Simulation summary

| Compound | Space group | System | Functional | Remark | Result |
|---|---|---|---|---|---|
| Al3As2Sb | P3m1 | +2% biaxial strain in the (0001) plane | MS2 | - | energy relative to the unstrained cell 8.927 meV/atom; mean in-plane stress, positive in tension 2.813 GPa |
| SbNbO4 | Cmc21 | +1.6% biaxial strain in the (001) plane | GGA-PBEsol | - | energy relative to the unstrained cell 4.690 meV/atom; mean in-plane stress, positive in tension 3.360 GPa |
| rock-salt CaO | Fm-3m | +4.5% shear strain between [110] and [001] | rigid-ion Morse (force field) | - | energy relative to the unstrained cell 3.922 meV/atom; shear stress 2.055 GPa |
| Cd3SnSe4 | I-42m | +2% uniaxial strain along [100], other dimensions held | r2SCAN+D3(BJ) | - | energy relative to the unstrained cell 2.051 meV/atom; uniaxial stress, positive in tension 1.073 GPa |
| orthorhombic ScInZnSe<sub>3</sub> | Cmcm | -1% biaxial strain in the (010) plane | PET-OMAD-S (machine-learned potential) | - | energy relative to the unstrained cell 1.261 meV/atom; mean in-plane stress, positive in tension -0.880 GPa |
| tetragonal CdAs<sub>2</sub> | I4<sub>1</sub>22 | -2% biaxial strain in the (001) plane | DFT-LDA | - | energy relative to the unstrained cell 3.917 meV/atom; mean in-plane stress, positive in tension -1.310 GPa |
| trirutile-type MgBi<sub>2</sub>O<sub>6</sub> | - | +1% biaxial strain in the (001) plane, other dimensions held | GGA-PBEsol | - | energy relative to the unstrained cell 2.131 meV/atom; mean in-plane stress, positive in tension 2.595 GPa |
| rhombohedral ordered Sc<sub>0.5</sub>Ga<sub>0.5</sub>N | R-3m | +1.6% uniaxial strain along [11-20] | GGA-PBEsol | - | energy relative to the unstrained cell 2.139 meV/atom; uniaxial stress, positive in tension 4.309 GPa |
| trigonal CsPbTlCl<sub>6</sub> | P312 | +1% biaxial strain in the (11-20) plane | GGA-PBEsol | - | energy relative to the unstrained cell 0.235 meV/atom; mean in-plane stress, positive in tension 0.103 GPa |
| Zr4AgGa | I422 | -1.6% uniaxial strain along [100] | MACE-MPA-0 (machine-learned potential) | - | energy relative to the unstrained cell 0.430 meV/atom; uniaxial stress, positive in tension -0.402 GPa |
| cubic ScRhZn<sub>4</sub> | F-43m | +2.4% uniaxial strain along [001], other dimensions held | GGA-PBEsol | - | energy relative to the unstrained cell 6.052 meV/atom; uniaxial stress, positive in tension 5.564 GPa |
| Hf2SnS2Se4 | P3m1 | +1.5% biaxial strain in the (0001) plane | optB88-vdW | - | energy relative to the unstrained cell 4.856 meV/atom; mean in-plane stress, positive in tension 2.037 GPa |
| YScN2 | Pmmn | -0.75% biaxial strain in the (001) plane | N12 | - | energy relative to the unstrained cell 2.014 meV/atom; mean in-plane stress, positive in tension -3.186 GPa |
| rhombohedral ordered HgSe<sub>0.75</sub>Te<sub>0.25</sub> | R3m | -2.4% biaxial strain in the (11-20) plane | Stillinger-Weber (force field) | - | energy relative to the unstrained cell 7.902 meV/atom; mean in-plane stress, positive in tension -1.801 GPa |
| Ti2TaMo3 | Cmmm | +1% uniaxial strain along [100] | EAM (force field) | - | energy relative to the unstrained cell 1.212 meV/atom; uniaxial stress, positive in tension 2.370 GPa |
| IrN2 | P21/c | +1.5% uniaxial strain along [100], other dimensions held | r2SCAN meta-GGA | - | energy relative to the unstrained cell 4.958 meV/atom; uniaxial stress, positive in tension 11.32 GPa |
| rhombohedral Li<sub>2</sub>MgZnN<sub>2</sub> | R3m | +4.5% shear strain between [11-20] and [1-100] | PET-MAD-S 1.6+D3(BJ) (machine-learned potential) | - | energy relative to the unstrained cell 6.285 meV/atom; shear stress 4.550 GPa |
| tetragonal ordered LiCl<sub>0.5</sub>I<sub>0.5</sub> | I-42d | -3% biaxial strain in the (001) plane | PET-OMat-S+D3(BJ) (machine-learned potential) | - | energy relative to the unstrained cell 3.398 meV/atom; mean in-plane stress, positive in tension -0.722 GPa |
| hexagonal AgCuAl<sub>2</sub>O<sub>4</sub> | P-6m2 | -1.2% biaxial strain in the (0001) plane | LDA+U | - | energy relative to the unstrained cell 3.608 meV/atom; mean in-plane stress, positive in tension -4.884 GPa |
| α-quartz SiO2 | P3221 | -2% biaxial strain in the (0001) plane | SCAN+rVV10 | - | energy relative to the unstrained cell 3.712 meV/atom; mean in-plane stress, positive in tension -2.117 GPa |
| monoclinic Zn<sub>4</sub>SeS<sub>2</sub>Te | Cm | +3.6% uniaxial strain along [100] | PET-OMat-S (machine-learned potential) | - | energy relative to the unstrained cell 6.416 meV/atom; uniaxial stress, positive in tension 2.511 GPa |
| half-Heusler TiIrSb | F-43m | -1.2% uniaxial strain along [110] | r2SCAN meta-GGA | - | energy relative to the unstrained cell 1.729 meV/atom; uniaxial stress, positive in tension -2.297 GPa |
| wurtzite CdS | P6<sub>3</sub>mc | -2% uniaxial strain along [0001] | GGA-PBEsol | - | energy relative to the unstrained cell 1.972 meV/atom; uniaxial stress, positive in tension -1.263 GPa |
| tetragonal Ba<sub>2</sub>Zn<sub>2</sub>AsSbF<sub>2</sub> | P4mm | -0.5% uniaxial strain along [100] | GAM | - | energy relative to the unstrained cell 0.175 meV/atom; uniaxial stress, positive in tension -0.367 GPa |
| L12 Pt3Ni | Pm-3m | +6.75% shear strain between [110] and [001] | r2SCAN+rVV10 | doubtful: the cells may be in different spin or electronic states, so their differences needn't come from the stated change | energy relative to the unstrained cell 13.71 meV/atom |
| 9R-BaRuO<sub>3</sub> | - | -3.6% uniaxial strain along [11-20], other dimensions held | r2SCAN meta-GGA | - | energy relative to the unstrained cell 11.77 meV/atom; uniaxial stress, positive in tension -7.938 GPa |
| zinc-blende SiGe | F-43m | -1.2% biaxial strain in the (110) plane | r2SCAN meta-GGA | - | energy relative to the unstrained cell 4.094 meV/atom; mean in-plane stress, positive in tension -2.484 GPa |
| tetragonal PbTiO<sub>3</sub> | P4mm | +2% biaxial strain in the (100) plane | DFT-LDA | - | energy relative to the unstrained cell 6.524 meV/atom; mean in-plane stress, positive in tension 4.056 GPa |
| triclinic CaZrPbO<sub>5</sub> | P-1 | +2.4% uniaxial strain along [100], other dimensions held | r2SCAN+rVV10 | - | energy relative to the unstrained cell 5.304 meV/atom; uniaxial stress, positive in tension 4.942 GPa |
| tetragonal Sr<sub>3</sub>PbSe<sub>4</sub> | P4/mmm | +1% biaxial strain in the (001) plane | GGA-PBEsol | - | energy relative to the unstrained cell 2.197 meV/atom; mean in-plane stress, positive in tension 1.163 GPa |
| trigonal CsPbInCl<sub>6</sub> | P312 | -1.6% uniaxial strain along [11-20] | MACE-MPA-0 (machine-learned potential) | - | energy relative to the unstrained cell 0.359 meV/atom; uniaxial stress, positive in tension -0.173 GPa |
| orthorhombic W<sub>2</sub>IrNi | Pmm2 | +3% uniaxial strain along [100] | BEEF-vdW | doubtful | energy relative to the unstrained cell 16.15 meV/atom |